| Formula | Space group | Method | Result |
|---|---|---|---|
| Ba3BeN2O | P4/mmm, no. 123 | r²SCAN | unsigned quadrupole coupling constant (QCC) of O 1.20 MHz; highest nuclear quadrupole resonance frequency of oxygen 0.361 MHz; EFG tensor eigenvalue V_zz for N -0.71 ×10²¹ V/m²; EFG asymmetry (N) 0.00; unsigned quadrupole coupling constant (QCC) of N 0.349 MHz; highest nuclear quadrupole resonance frequency of nitrogen 0.261 MHz |
| CdCs3I8Rb3 | R-3m, no. 166 | r2SCAN+rVV10 | unsigned quadrupole coupling constant (QCC) of Rb 7.85 MHz; highest nuclear quadrupole resonance frequency of rubidium 4.11 MHz; EFG tensor eigenvalue V_zz for Cd 0.21 ×10²¹ V/m²; EFG asymmetry (Cd) 0.00 |
| Al2CrS4 | P-1 | r²SCAN | unsigned quadrupole coupling constant (QCC) of Cr 12.0 MHz; highest nuclear quadrupole resonance frequency of chromium 6.04 MHz |
| A-site-ordered perovskite Cu3Fe4O12Sr | - | r2SCAN+U | unsigned quadrupole coupling constant (QCC) of O 6.69 MHz; highest nuclear quadrupole resonance frequency of oxygen 1.95 MHz |
| CCo2RhSc | P4/mmm, no. 123 | r²SCAN | unsigned quadrupole coupling constant (QCC) of Co 22.4 MHz; highest nuclear quadrupole resonance frequency of cobalt 4.40 MHz; EFG tensor eigenvalue V_zz for Rh -5.78 ×10²¹ V/m²; EFG asymmetry (Rh) 0.00; EFG tensor eigenvalue V_zz for C 0.27 ×10²¹ V/m²; EFG asymmetry (C) 0.00 |
| GaIn2Sc3 | P4/mmm, no. 123 | r²SCAN | unsigned quadrupole coupling constant (QCC) of Ga 37.1 MHz; highest nuclear quadrupole resonance frequency of gallium 18.6 MHz |
| Mg4GaAl | Amm2 | r²SCAN | unsigned quadrupole coupling constant (QCC) of Al 2.71 MHz; highest nuclear quadrupole resonance frequency of aluminum 0.729 MHz |
| GaNi3 | P63/mmc, no. 194 | r²SCAN | unsigned quadrupole coupling constant (QCC) of Ga 3.87 MHz; highest nuclear quadrupole resonance frequency of gallium 1.99 MHz |
| S8Sb3Ta | R-3m, no. 166 | r2SCAN+rVV10 | unsigned quadrupole coupling constant (QCC) of Sb 42.6 MHz; highest nuclear quadrupole resonance frequency of antimony 12.3 MHz |
| AlGa2Zn4 | R-3m, no. 166 | r²SCAN | unsigned quadrupole coupling constant (QCC) of Al 2.08 MHz; highest nuclear quadrupole resonance frequency of aluminum 0.625 MHz |
| AlCo2Fe2GaTi2 | P-4m2, no. 115 | r²SCAN | unsigned quadrupole coupling constant (QCC) of Al 0.154 MHz; highest nuclear quadrupole resonance frequency of aluminum 0.046 MHz |
| ZrNiAl | Pnma | r²SCAN | unsigned quadrupole coupling constant (QCC) of Ni 13.7 MHz; highest nuclear quadrupole resonance frequency of nickel 7.46 MHz; EFG tensor eigenvalue V_zz for Al -1.10 ×10²¹ V/m²; EFG asymmetry (Al) 0.89; unsigned quadrupole coupling constant (QCC) of Al 3.91 MHz; highest nuclear quadrupole resonance frequency of aluminum 1.05 MHz |
| Ni3Zn2Ga | P4/mmm | r²SCAN | unsigned quadrupole coupling constant (QCC) of Ga 11.1 MHz; highest nuclear quadrupole resonance frequency of gallium 5.53 MHz |
| O3Sc3Se | R-3, no. 148 | r²SCAN | unsigned quadrupole coupling constant (QCC) of O 1.09 MHz; highest nuclear quadrupole resonance frequency of oxygen 0.315 MHz; EFG tensor eigenvalue V_zz for Se 4.47 ×10²¹ V/m²; EFG asymmetry (Se) 0.00 |
| C20H20Cl2N2O4 | P-1, no. 2 | r2SCAN+rVV10 | unsigned quadrupole coupling constant (QCC) of Cl 66.8 MHz; highest nuclear quadrupole resonance frequency of chlorine 33.5 MHz |
| Ga4LaNa | P-6m2, no. 187 | r²SCAN | unsigned quadrupole coupling constant (QCC) of La 15.2 MHz; highest nuclear quadrupole resonance frequency of lanthanum 3.26 MHz |
| AlCu4Lu | Cmmm, no. 65 | r²SCAN | unsigned quadrupole coupling constant (QCC) of Al 4.35 MHz; highest nuclear quadrupole resonance frequency of aluminum 1.27 MHz |
| BaIn2Sn2Sr | P63/mmc, no. 194 | r²SCAN | unsigned quadrupole coupling constant (QCC) of Sr 11.2 MHz; highest nuclear quadrupole resonance frequency of strontium 1.87 MHz; EFG tensor eigenvalue V_zz for In 6.01 ×10²¹ V/m²; EFG asymmetry (In) 0.00; unsigned quadrupole coupling constant (QCC) of In 112 MHz; highest nuclear quadrupole resonance frequency of indium 18.7 MHz |
| CuSi2V | P4/nmm, no. 129 | r²SCAN | unsigned quadrupole coupling constant (QCC) of Cu 9.93 MHz; highest nuclear quadrupole resonance frequency of copper 4.97 MHz |
| Al2CaGaPt | I4mm, no. 107 | r²SCAN | unsigned quadrupole coupling constant (QCC) of Ga 8.52 MHz; highest nuclear quadrupole resonance frequency of gallium 4.26 MHz; EFG tensor eigenvalue V_zz for Al 1.62 ×10²¹ V/m²; EFG asymmetry (Al) 0.42; unsigned quadrupole coupling constant (QCC) of Al 5.74 MHz; highest nuclear quadrupole resonance frequency of aluminum 1.67 MHz |
| O2RbSc | P63/mmc, no. 194 | r²SCAN | unsigned quadrupole coupling constant (QCC) of Sc 18.2 MHz; highest nuclear quadrupole resonance frequency of scandium 3.89 MHz; EFG tensor eigenvalue V_zz for O -0.28 ×10²¹ V/m²; EFG asymmetry (O) 0.00; unsigned quadrupole coupling constant (QCC) of O 0.174 MHz; highest nuclear quadrupole resonance frequency of oxygen 0.052 MHz |
| C4Ca2Ni | Ibam, no. 72 | r²SCAN | unsigned quadrupole coupling constant (QCC) of Ni 2.82 MHz; highest nuclear quadrupole resonance frequency of nickel 1.62 MHz |
| Ti2Zn2Sn | Cmmm | r²SCAN | unsigned quadrupole coupling constant (QCC) of Zn 10.6 MHz; highest nuclear quadrupole resonance frequency of zinc 3.02 MHz; EFG tensor eigenvalue V_zz for Sn 12.8 ×10²¹ V/m²; EFG asymmetry (Sn) 0.91 |
| CoSnZn | Cmcm, no. 63 | r²SCAN | unsigned quadrupole coupling constant (QCC) of Zn 26.1 MHz; highest nuclear quadrupole resonance frequency of zinc 7.68 MHz; EFG tensor eigenvalue V_zz for Sn -9.75 ×10²¹ V/m²; EFG asymmetry (Sn) 0.13 |
| MoCo2Rh | Cmcm | r²SCAN | unsigned quadrupole coupling constant (QCC) of Co 21.6 MHz; highest nuclear quadrupole resonance frequency of cobalt 4.16 MHz; EFG tensor eigenvalue V_zz for Rh -1.56 ×10²¹ V/m²; EFG asymmetry (Rh) 0.78 |
| Li4NCl | R-3m | r²SCAN | unsigned quadrupole coupling constant (QCC) of Cl 1.83 MHz; highest nuclear quadrupole resonance frequency of chlorine 0.913 MHz |
| Ca2InNi2 | Cmmm, no. 65 | r²SCAN | unsigned quadrupole coupling constant (QCC) of Ni 3.77 MHz; highest nuclear quadrupole resonance frequency of nickel 1.92 MHz; EFG tensor eigenvalue V_zz for In -14.9 ×10²¹ V/m²; EFG asymmetry (In) 0.19; unsigned quadrupole coupling constant (QCC) of In 278 MHz; highest nuclear quadrupole resonance frequency of indium 46.2 MHz |
| K2LiO4Ta | I-4, no. 82 | r²SCAN | unsigned quadrupole coupling constant (QCC) of Ta 693 MHz; highest nuclear quadrupole resonance frequency of tantalum 149 MHz; EFG tensor eigenvalue V_zz for O 1.19 ×10²¹ V/m²; EFG asymmetry (O) 0.22; unsigned quadrupole coupling constant (QCC) of O 0.739 MHz; highest nuclear quadrupole resonance frequency of oxygen 0.220 MHz |
| AlCaHSi | P3m1, no. 156 | r²SCAN | unsigned quadrupole coupling constant (QCC) of H 0.031 MHz; highest nuclear quadrupole resonance frequency of hydrogen 0.023 MHz |
| Mg2TiZr | P4mm, no. 99 | r²SCAN | unsigned quadrupole coupling constant (QCC) of Ti 2.87 MHz; highest nuclear quadrupole resonance frequency of titanium 0.616 MHz |
| Ni14ZnAl | Amm2 | r²SCAN | unsigned quadrupole coupling constant (QCC) of Al 3.43 MHz; highest nuclear quadrupole resonance frequency of aluminum 1.02 MHz |
| CsHfO3Rb | C2/c, no. 15 | r²SCAN | unsigned quadrupole coupling constant (QCC) of Rb 17.6 MHz; highest nuclear quadrupole resonance frequency of rubidium 9.80 MHz; EFG tensor eigenvalue V_zz for Hf -13.7 ×10²¹ V/m²; EFG asymmetry (Hf) 0.07; unsigned quadrupole coupling constant (QCC) of Hf 1116 MHz; highest nuclear quadrupole resonance frequency of hafnium 239 MHz |